MnMgSi (P4/nmm, tetragonal) was studied in r²SCAN, where its formation energy equals -0.18 eV atom⁻¹.
Within r²SCAN, V2CrB6 (P6/mmm) (no spin) is found to have a formation energy of -0.59 eV atom⁻¹.
SrGdCoO4 (I4mm) was studied in r2SCAN+U, where its formation energy equals -2.70 eV atom⁻¹.
MnMgSe2 (Pnnm, orthorhombic) was studied in r²SCAN, where its formation energy equals -1.17 eV atom⁻¹.
Within r²SCAN, Fe3C (P6322) is found to have a formation energy of 0.15 eV atom⁻¹. When Fe3C (Pnma) is measured, the formation enthalpy is 25.1 kJ/mol (298 K).
Within r2SCAN+U, V2Cs6Br5F7 (P4/mmm, tetragonal) is found to have a formation energy of -2.58 eV atom⁻¹.
Ru4FeZrGe2 (I4_1/amd, tetragonal) was studied in r2SCAN+rVV10, where its formation energy equals -0.46 eV atom⁻¹.
MoNbLaKO6 (P2_1, monoclinic) was studied in r²SCAN, where its formation energy equals -2.79 eV atom⁻¹.
HfS3 (P2_1/m, monoclinic) was studied in r2SCAN+D4, where its formation energy equals -1.39 eV atom⁻¹.
CoMnSb2 (P-3m1, trigonal) was studied in r2SCAN+rVV10, where its formation energy equals -0.19 eV atom⁻¹.
NiFe2S6 (Pnnm) was studied in GGA-PBE, where its formation energy equals -0.41 eV atom⁻¹.
Within r2SCAN+rVV10, Cs2ScGaBr6 (Fm-3m) is found to have a formation energy of -1.76 eV atom⁻¹.
Within r2SCANh, Tl2PtS2 (Pbam) is found to have a formation energy of -0.49 eV atom⁻¹.
Within r²SCAN, GaFeSb2 (I-42d, tetragonal) is found to have a formation energy of 0.15 eV atom⁻¹.
Pb4LiCs3 (Cmcm, orthorhombic) was studied in r²SCAN, where its formation energy equals -0.41 eV atom⁻¹.
Within r²SCAN, FeRa3O5 (I4/mcm, tetragonal) is found to have a formation energy of -2.38 eV atom⁻¹.
Within GGA-PBE, Zn2Fe (P4/mmm, tetragonal) is found to have a formation energy of 0.11 eV atom⁻¹.
Within r2SCAN+rVV10, BiAg2SbSe4 (R-3m, rhombohedral) is found to have a formation energy of -0.27 eV atom⁻¹.
PtMgCe (P-62m, hexagonal) was studied in r²SCAN, where its formation energy equals -0.91 eV atom⁻¹.
Within r²SCAN, Mg2SeO6Te (Pmn2_1, orthorhombic) is found to have a formation energy of -1.79 eV atom⁻¹.
W2HfN4 (Pnnm, orthorhombic) was studied in r²SCAN, where its formation energy equals -1.10 eV atom⁻¹.
Within r²SCAN, GaFe3O6 (Pna2_1, orthorhombic) is found to have a formation energy of -1.76 eV atom⁻¹.
Within r2SCAN+U, AuCoO2 (P6_3/mmc, hexagonal) is found to have a formation energy of -0.86 eV atom⁻¹.
Within r2SCAN+rVV10, Cs2SnO3 (Cmcm) is found to have a formation energy of -1.83 eV atom⁻¹.